{"compound": "Sr6Ca2CoFe7O24", "space_group": "Cmm2", "method": "r2SCAN+U", "mean atomic volume [A^3/atom]": 11.2}
{"compound": "In2CuCsBr8", "space_group": "R-3", "method": "r2SCAN+rVV10", "mean atomic volume [A^3/atom]": 31.6}
{"compound": "Mg2CuCl6", "space_group": "C2/m", "method": "r2SCAN+rVV10", "mean atomic volume [A^3/atom]": 21.5}
{"compound": "ZrTb3Li3S8", "space_group": "R-3m", "method": "r2SCAN", "mean atomic volume [A^3/atom]": 21.5}